{"formula": "α-AlF3(01-12) at its sixfold-coordinated site", "case": "reaction Al* + F* + CF3COOH(g) → Al(CF3COO)* + HF(g) at a top Al atom (originally bonded to 6 F), lateral cell area of 1.92 nm²", "xc": "RPBE//r²SCAN+rVV10", "remark": "not checked against measurements", "reaction energy of the ligand's uptake [eV]": -0.37}
{"formula": "the reaction CH3Cl* → CH3* + Cl* on Al/Cu-terminated η2-CuAl(001) (axes b < c < a)", "xc": "harmonic transition-state theory on rev-vdW-DF2", "remark": "this method missed its lab check on barriers", "log10 of the forward rate constant in s⁻¹ (200 °C)": 8.0, "log10 of the forward rate constant in s⁻¹ (300 °C)": 8.9, "log10 of the forward rate constant in s⁻¹ (400 °C)": 9.5, "log10 of the backward rate constant in s⁻¹ (300 °C, per site at unit coverages)": -10.7, "log10 of the reaction probability per collision from the gas (300 °C)": -2.5}
{"formula": "amorphous In-Ga oxide (In:Ga = 2:1)", "case": "In atom (bonded to 5 O at 2.12 to 2.21 Å), defect-free, quenched sample 6", "xc": "HSE06 on r²SCAN geometries", "remark": "such values missed their lab check, which had only other elements; a learned potential made the glass", "quadrupole coupling C_Q of ¹¹⁵In [MHz]": 390}
{"formula": "N-Si2Ga dangling bond near the polar Al0.25Ga0.75N/Si3N4 interfaces", "case": "1.4 Å into the amorphous Si3N4 from interface 1, the metal face, (0001), of Al0.25Ga0.75N against Si3N4, total charge 0, reaction: N-H → bare N + H on a nearby anion", "xc": "r²SCAN + transition-state theory with a kT/h prefactor", "remark": "one path at one site in one model; a route with other bond changes is lower; not checked against measurements", "log10 of the zero-point-corrected forward rate per second (at 125 °C)": -1.3, "log10 of the zero-point-corrected forward rate per second (at 400 °C)": 4.7, "log10 of the zero-point-corrected reverse rate per second (at 125 °C)": 10.9, "log10 of the zero-point-corrected reverse rate per second (at 400 °C)": 12.0}